First-principles data

Ga2InScO6 (R3, no. 146) by WC → enthalpy of mixing ΔH_mix from the R3 end members ScIn3O6 and ScGa3O6 7.522 meV per atom
GaIn2ScO6 (R3, no. 146) by rSCAN (remark: doubtful: it includes the strain energy of another functional's geometry) → enthalpy of mixing ΔH_mix from the R3 end members ScIn3O6 and ScGa3O6 13.41 meV per atom